Simulation summary

[rev-vdW-DF2//r2SCAN+rVV10] bare GaAs(110) surface, neutral S atom on As's site, 1.35 nm² cell (remark: r2SCAN+rVV10 missed its lab check; may include the trapping of the dopant's carrier): segregation energy from the sixth atomic layer to the top atomic layer, negative if favourable = -0.75 eV, E_seg (layer 6 → layer 2), negative if favorable = -0.39 eV, segregation energy, 6th atomic layer → 3rd atomic layer (negative = favourable) = -0.19 eV, segregation energy from layer 6 to layer 4, negative if favorable = -0.20 eV